First-principles data

r2SCAN run on B1 aluminum nitride, biaxial ε∥ = -1.2%, (001) plane finished: density = 4.210 g/cm3, average nearest-neighbor distance = 1.993 Å, shortest Al–neighbor distance in the first coordination shell = 1.993 Å, longest Al bond length in the first coordination shell = 2.036 Å, strain perpendicular to the (001) plane = 0.938 %; vs measured: unstrained AlN (wurtzite, P63mc): density 3.3 g/cm³ (298 K)
optB88-vdW run on HfTa2Ru3 (space group P4/mmm), on the lattice of HfZr2Ru3 finished: calculated VBM–CBM gap = 0.00 eV
PET-MAD-S 1.6 (machine-learned potential) run on SrAu2GaSn (space group Imm2) finished: ΔEf = -0.58 eV/atom
HSE06 run on FeRu3Ga12 (space group Amm2) finished: volume per atom = 17.0 A^3/atom
r2SCAN run on Au2InZn3 (space group P-4m2), on the lattice of Au2InAl3 finished: basal-plane resistivity due to electron-phonon scattering at 300 K = 11.04 uOhm cm, phonon-induced electrical resistivity in the c direction at 300 K = 11.80 uOhm cm, electron-phonon coupling constant λ = 0.726, electronic mean free path at T = 300 K = 8.943 nm
PBEsol run on Au2AgAl (space group C2/m), keeping the Au2AgZn lattice finished: minimum optical phonon frequency ω_min at the Γ point (imaginary modes negative) = 79.19 1/cm
r2SCAN run on TaPt (space group P4/mmm) finished: volume per atom = 16.2 A^3/atom
Stillinger-Weber (force field) run on HgZnSe2 (space group P3m1) finished: bulk modulus B = 59 GPa
r2SCAN run on ZrHf3CN3 (space group Amm2) finished: density = 11.83 g/cm3, average nearest-neighbor distance = 2.265 Å, lattice constant a = 3.233 Å, unit-cell edge length b = 9.138 Å, c = 6.470 Å, Hf-site bond length averaged over the 6 nearest neighbours = 2.279 Å
HSE06 run on HfTa3CN3 (space group Pm-3m) finished: ΔEf = -1.08 eV/atom
LDA run on CaF2-type nickel disilicide, biaxially strained by +2.25% in the (110) plane, cell otherwise fixed (remark: without LO-TO splitting) finished: maximum zone-center phonon frequency (no LO-TO splitting) = 327 1/cm
r2SCAN run on Sr4NiPtZn2N2 (space group I4/mmm) finished: density = 5.809 g/cm3, average nearest-neighbor distance = 2.465 Å, lattice constant a = 7.661 Å, c = 7.434 Å, mean interatomic distance between nickel and its 2 nearest neighbouring atoms = 1.762 Å, mean interatomic distance between platinum and its 2 nearest neighbouring atoms = 1.955 Å
SevenNet-0 (machine-learned potential) run on SrCaAu2Ga2 (space group P-3m1) finished: bulk modulus B = 47 GPa
r2SCAN run on lithium tellurite (space group P321) finished: density = 4.073 g/cm3, average nearest-neighbor distance = 1.962 Å, lattice constant a = 5.291 Å, c = 6.373 Å, Li-site bond length averaged over the 6 nearest neighbours = 2.398 Å
PBEsol run on OsGa3 (space group P42/mnm), +2.4% biaxial strain in the (001) plane finished: volume per atom = 18.0 A^3/atom
HSE06 run on RbK2InCl4 (space group P2/m) finished: lattice constant a = 7.887 Å, unit-cell edge length b = 4.560 Å, c = 7.928 Å, density = 2.594 g/cm3, average nearest-neighbor distance = 3.198 Å, lattice angle β of the conventional cell = 109.3 °
r2SCAN run on Mg2ScAu (space group F-43m) finished: volume per atom = 19.1 A^3/atom
PBEsol run on TiNb4 (space group R-3m) finished: ab-plane ρ × λ = 5.874 10⁻¹⁶ Ω m², ρλ product along [001] = 6.629 10⁻¹⁶ Ω m², isotropic Poisson ratio (VRH) = 0.398, longitudinal wave velocity of the polycrystalline aggregate = 5.172 km/s, transverse elastic wave velocity in the polycrystal = 2.130 km/s, Debye characteristic temperature from elastic data = 277.4 K
HSE06 run on CdPbSb2 (space group I-42d) finished: calculated VBM–CBM gap = 0.00 eV
PBEsol run on Rb2NaIrO6 (space group Fm-3m) finished: electron band mass = 0.95 m_e
HSE06 run on YInF6 (space group Fm-3m) finished: density = 3.443 g/cm3, average nearest-neighbor distance = 2.090 Å, lattice constant a = 8.494 Å, In-site bond length averaged over the 6 nearest neighbours = 2.078 Å
rVV10 run on In3Ga3SSe5 (space group Cm), biaxial ε∥ = +1.5%, (001) plane finished: minimum optical phonon frequency ω_min at the Γ point (imaginary modes negative) = 41.89 1/cm
RS-DDH run on pyrite-type GeN2 (space group Pa-3) finished: calculated VBM–CBM gap = 3.82 eV
r2SCAN run on SrRuO3 (space group I4/mcm), -0.5% biaxial strain in the (110) plane finished: net magnetic moment μ = 0.40 μ_B/atom; vs measured: unstrained SrRuO3 (orthorhombic): saturation moment per atom 0.28 μB (low temperature)